DFT results

Compound  Symmetry  Case  Functional  Remark  Result
SrMn2As2  #164  -  r²SCAN  not the ground state  net moment 1.31 μB per atom
HfVSe2Te2  #6  nanosheet, 1 layer thick  PBE  -  density of states within about 0.2 eV of the Fermi level 0.476 states/eV per atom; spin polarisation near the Fermi level 64.23 %; largest spin moment on one atom 1.952 μB
TiNiSi2  #59  -  PBEsol  -  lowest optical phonon at the zone centre (negative if imaginary) 136.4 cm⁻¹
InAl2P3  #119  -  rVV10  -  calculated smallest direct gap 1.832 eV